DFT results

cubic BN, substitutional Ni on the B site, defect charge 0, electron spin 3/2, local symmetry close to T<sub>d</sub>; DD-PBE0 on HSE06 geometries; summed spin population Σρ(B): 0.06 electrons; summed spin population Σρ(N): 1.13 electrons; summed spin population Σρ(Ni): 1.81 electrons
GaN, B–Zn defect pair (B<sub>Ga</sub>–Zn<sub>Ga</sub>), 0 charge state, S = 1/2, symmetry close to C1; r²SCAN on HSE06 geometries; summed spin population Σρ(B): 0.00 electrons; summed spin population Σρ(Ga): -0.02 electrons; summed spin population Σρ(N): 1.02 electrons; summed spin population Σρ(Zn): 0.00 electrons
3C-SiC (No. 216), B–P defect pair (B<sub>C</sub>–P<sub>Si</sub>), 3C stacking, Q = +1 e, electron spin 1/2, symmetry ≈ Cs; DFT-HSE06 (remark: probably depends on the cell's size); summed spin population Σρ(B): 0.32 electrons; summed spin population Σρ(C): 0.49 electrons; summed spin population Σρ(P): 0.00 electrons; summed spin population Σρ(Si): 0.19 electrons